* reduced-density amorphous InGaZnO4 (ρ = 5.53 g cm⁻³), Zn atom (with a share of the trapped electrons; neighbours O at 2.00, 2.07 and 2.21 Å; nearest metal Zn at 2.49 Å; 4.1 Å from the defect) at interstitial H (charge -1; as a hydroxyl; nearest metals Ga at 2.4 Å, Zn at 2.5 Å, Zn at 2.5 Å, Zn at 2.9 Å and Ga at 3.1 Å): HSE06 ΔSCF on r2SCAN geometries (remark: not checked against measurements; a learned potential made the glass; it may ionize in a larger cell; metals trap two of the electrons, and in HSE06 such forms are almost never as stable as charge +1; includes a lasting rearrangement of the glass; without the cell's charged background, about 0.2 eV higher per unit of positive charge) core-level Zn 2p binding-energy shift (relative to its element's mean in the defect-free film) -0.17 eV